First-principles data

- bismuth niobate (C2/c): DFT (r2SCAN) hole band mass in a direction inclined at 5° to [001] 0.55 mₑ, hole effective mass at 5° from the normal to the bc plane 0.74 mₑ, mh* along b 5.0 mₑ
- RhZnY2O6 (P2_1/c): DFT (r2SCAN) mh* along b 3.9 mₑ, mh at 10° to [100] 7.2 mₑ, effective mass of holes at 10° to the ab-plane normal 18 mₑ
- Pa2CaSr3N6 (C2/m): DFT (r2SCAN) hole effective mass along the a axis 0.88 mₑ, mh* along b 5.2 mₑ
- cadmium tetraiodomercurate (P-4m2): r²SCAN+rVV10 mh (∥ ab) 1.1 mₑ, effective hole mass along the crystallographic c axis 1.9 mₑ
- alpha-yttrium fluorosulfide (P4/nmm): DFT (r2SCAN) mh (∥ ab) 0.50 mₑ, effective hole mass along the crystallographic c axis 7.8 mₑ
- RbCdPuS3 (P21/m): r²SCAN+rVV10 mh* along b 0.42 mₑ, hole effective mass along the a axis 5.6 mₑ
- Co2V3WP6O24 (P1): r²SCAN+U hole band mass in a direction inclined at 3° to [001] 9.5 mₑ, effective mass of holes at an angle of 25° to [11−1] 30 mₑ
- BiCaBaBr (R-3m): r²SCAN+rVV10 mh (∥ ab) 3.8 mₑ, effective hole mass along the crystallographic c axis 26 mₑ